Simulation summary

Crystal  Symmetry  Theory  Computed band-gap energy [eV]  expt.
α-PbO  P4/nmm  r2SCAN+rVV10  1.5  band gap 1.9 eV (tetragonal, indirect)